Formula, Space group, Theory, Density of states at the Fermi level [per eV per atom]
SrRhSi2, "R-3m, rhombohedral", DFT (r2SCAN), 0.61
ScTi3Ni4, "R-3m, rhombohedral", DFT (r2SCAN), 0.70
Y4Sb3Te, "Pm-3m, cubic", r2SCAN+rVV10, 0.24
V12CuGe3, "Pmmm, orthorhombic", DFT (r2SCAN), 1.04
Ti4MnPd15, "P4/mmm, tetragonal", DFT (r2SCAN), 0.22
BiSn5Se7, "Cmcm, orthorhombic", r2SCAN+rVV10, 0.37
BaPdSb3, "Cmcm, orthorhombic", r2SCAN+rVV10, 0.40
Mn24Al5, "I-43m, cubic", DFT (r2SCAN), 0.56
Sr6RhCu, "P-31c, trigonal", DFT (r2SCAN), 0.70
NiV2S6, "C2/m, monoclinic", r2SCAN+rVV10, 0.19
SrPtGe2Si, "I4mm, tetragonal", DFT (r2SCAN), 0.31
La2MgAg, "P4/mmm, tetragonal", DFT (r2SCAN), 1.01
Ho5Ge3C, "P63/mcm, hexagonal", DFT (r2SCAN), 0.71
Yb2MgSi2, P4/mbm, DFT (r2SCAN), 1.47
Tb3Ag3Ga8, Immm, DFT (r2SCAN), 0.20
La2Au3SnGe4, P-4m2, DFT (r2SCAN), 0.38
Ba2ScBi2, "Ibam, orthorhombic", r2SCAN+rVV10, 0.26
TiPo, "P63/mmc, hexagonal", DFT (r2SCAN), 0.69
La4CoBi, "C2/m, monoclinic", DFT (r2SCAN), 0.94
Ca2RhIrGe4, Amm2, DFT (r2SCAN), 0.40
Cu3Ga7, "Im-3m, cubic", DFT (r2SCAN), 0.27
Y2CuGe, P21/m, DFT (r2SCAN), 0.49
KAg2Sb2, "C2/m, monoclinic", r2SCAN+rVV10, 0.29
YSc2Ru2, "P4/mbm, tetragonal", DFT (r2SCAN), 0.43
SrFe4Am3O12, "Pm, monoclinic", r2SCAN+U, 0.42
Sr2Mg3Ga, R-3m, DFT (r2SCAN), 0.64
LaIn2Sn2, Cmcm, DFT (r2SCAN), 0.60
Sc2Au17, R-3m, DFT (r2SCAN), 0.39
Cr2CoRu, "Pmmm, orthorhombic", DFT (r2SCAN), 1.24
Zr2Rh3Al, "P63/mmc, hexagonal", DFT (r2SCAN), 0.66
Zn2In2Ga, "P4/mbm, tetragonal", DFT (r2SCAN), 0.39
IrB, "P4/nmm, tetragonal", DFT (r2SCAN), 0.29